stishovite (silicon(IV) oxide) (P42/mnm, #136) | DFT-r2SCAN | total-energy difference E − E_Pa-3: -400.5 meV atom⁻¹
simple cubic elemental phosphorus | vdW-DF3-opt2 | total-energy difference E − E_Pa-3: -834.8 meV atom⁻¹
CO2 (carbon dioxide) (Fm-3m, #225) | SCAN (remark: doubtful: it includes the strain energy of another functional's geometry) | total-energy difference E − E_Pa-3: 3834 meV atom⁻¹
bcc elemental gallium (Im-3m, #229) | MACE-MPA-0 (machine-learned potential) | total-energy difference E − E_Pa-3: -10.24 meV atom⁻¹